Formula  Space group  Functional  Average volume per atom [A^3/atom]
CdAlAsSe  R3m  PET-OMat-S (machine-learned potential)  26.2